{"formula": "zinc blende AgI", "case": "+1.5% biaxial strain parallel to (001)", "xc": "GFN1-xTB (tight binding)", "calculated band gap [eV]": 2.6, "lab value": "unstrained AgI (zincblende, F-43m): band gap 2.8 eV"}
{"formula": "ordered Mo3Ga0.5Al0.5", "sg": "No. 200", "xc": "MACE-MPA-0 (machine-learned potential)", "bulk modulus [GPa]": 272}
{"formula": "PdPtTe2", "sg": "No. 47", "case": "+1.5% strain applied along the [001] axis", "xc": "DFT-PBEsol", "near-Fermi-level density of states (DOS, window half-width ≈ 0.2 eV) [states/eV per atom]": 0.217, "mean Fermi speed [10⁵ m/s]": 4.564, "strain-induced change in total energy [meV atom⁻¹]": 1.185, "σ (uniaxial, tension positive) [GPa]": 0.935}
{"formula": "ordered In0.5Ga0.5Se", "case": "two-dimensional (2D) nanosheet, uniaxial strain of +3.2% parallel to the shortest primitive vector", "xc": "DFT-r2SCAN", "remark": "doubtful", "ionization potential (IP) [eV]": 6.1}
{"formula": "HfN", "sg": "No. 194", "case": "uniaxial ε_[0001] = +3.6%, ε⊥ = 0", "xc": "DFT-PBEsol", "remark": "doubtful", "mean Fermi speed [10⁵ m/s]": 5.114}
{"formula": "SnGeTe2", "sg": "Imma", "xc": "PET-OMAD-S (machine-learned potential)", "energy relative to the R-3m ordering [meV atom⁻¹]": 11.05}
{"formula": "TiSi", "sg": "No. 65", "case": "+1.6% biaxial strain parallel to (010)", "xc": "AM05", "near-Fermi-level density of states (DOS, window half-width ≈ 0.2 eV) [states/eV per atom]": 0.512, "strain-induced change in total energy [meV atom⁻¹]": 3.831, "direction-averaged in-plane stress σip (positive for tension) [GPa]": 2.670}
{"formula": "In2GaAl3N6", "sg": "Cm", "case": "+0.75% biaxial strain in the (001) plane", "xc": "PET-MAD-S 1.6 (machine-learned potential)", "strain-induced change in total energy [meV atom⁻¹]": 1.431, "direction-averaged in-plane stress σip (positive for tension) [GPa]": 2.465}